With v2-sregTM, we obtain for the (110) face of Sc-Ru-Pd compound Sc$_{2}$RuPd (P4/mmm) (9.1-Å-thick slab) a work function Φ of 4.09 eV.
Calculations on the (101) surface of V5GaGe2 (I4/mcm) (8.5 Å film) with PBEsol yield a work function Φ of 4.41 eV.
Calculations on the (11-20) surface of TaMo6 (R-3) (5.9 Å film) with r2SCAN+SOC yield a work function Φ of 4.24 eV.
Calculations on a two-dimensional structure of ZrTiSe$_{4}$ (zirconium titanium selenide) (C2/m) (layer number N = 1) with rev-vdW-DF2 yield a work function Φ of 5.44 eV.